Ba5Ge4 (space group C2/m, #12) by r2SCAN meta-GGA -> absorption cross section per unit volume of a small sphere in water from 400 to 700 nm 15 μm²/μm³, absorption cross section per unit volume of a small sphere in water from 700 to 1350 nm 4.2 μm²/μm³
Ag3Ba2In (space group Cm, #8) by r2SCAN meta-GGA -> absorption cross section per unit volume of a small sphere in water from 400 to 700 nm 29 μm²/μm³, absorption cross section per unit volume of a small sphere in water from 700 to 1350 nm 6.1 μm²/μm³
Au6In2Sn (space group C2/m, #12) by r2SCAN meta-GGA -> absorption cross section per unit volume of a small sphere in water from 400 to 700 nm 15 μm²/μm³, absorption cross section per unit volume of a small sphere in water from 700 to 1350 nm 3.9 μm²/μm³
Bi2Pd8Sn (space group C2/m, #12) by r2SCAN meta-GGA -> absorption cross section per unit volume of a small sphere in water from 400 to 700 nm 19 μm²/μm³, absorption cross section per unit volume of a small sphere in water from 700 to 1350 nm 4.4 μm²/μm³
Sb2SrZr (space group R-3m, #166) by r2SCAN+rVV10 -> absorption cross section per unit volume of a small sphere in water from 400 to 700 nm 14 μm²/μm³, absorption cross section per unit volume of a small sphere in water from 700 to 1350 nm 6.3 μm²/μm³
Ca2Ru3RhSi4 (space group P-4m2) by r2SCAN meta-GGA -> absorption cross section per unit volume of a small sphere in water from 400 to 700 nm 18 μm²/μm³, absorption cross section per unit volume of a small sphere in water from 700 to 1350 nm 6.0 μm²/μm³
WPdPt14 (space group P4/mmm) by r2SCAN meta-GGA -> absorption cross section per unit volume of a small sphere in water from 400 to 700 nm 9.8 μm²/μm³, absorption cross section per unit volume of a small sphere in water from 700 to 1350 nm 2.1 μm²/μm³
RhRu2 (space group Cmcm, #63) by r2SCAN meta-GGA -> absorption cross section per unit volume of a small sphere in water from 400 to 700 nm 5.6 μm²/μm³, absorption cross section per unit volume of a small sphere in water from 700 to 1350 nm 2.2 μm²/μm³
Y4CoAg (space group F-43m) by r2SCAN meta-GGA -> absorption cross section per unit volume of a small sphere in water from 400 to 700 nm 15 μm²/μm³, absorption cross section per unit volume of a small sphere in water from 700 to 1350 nm 4.9 μm²/μm³
YZrSi2 (space group Amm2) by r2SCAN meta-GGA -> absorption cross section per unit volume of a small sphere in water from 400 to 700 nm 13 μm²/μm³, absorption cross section per unit volume of a small sphere in water from 700 to 1350 nm 6.2 μm²/μm³
Ca4CdHgPb2 (space group R-3m, #166) by r2SCAN meta-GGA -> absorption cross section per unit volume of a small sphere in water from 400 to 700 nm 25 μm²/μm³, absorption cross section per unit volume of a small sphere in water from 700 to 1350 nm 3.7 μm²/μm³
Th5Sb4As (space group R-3m) by r2SCAN+rVV10 -> absorption cross section per unit volume of a small sphere in water from 400 to 700 nm 9.8 μm²/μm³, absorption cross section per unit volume of a small sphere in water from 700 to 1350 nm 16 μm²/μm³